Computed values

Compound	Symmetry	Functional	Specific surface energy [J/m²]	Electron work function [eV]
tetragonal TlCu₄Se₃	P4/mmm	r2SCAN+rVV10, for its lowest face	0.37	3.61
Sc8ZrN6	R-3	r2SCAN+rVV10, for its lowest face	1.58	2.64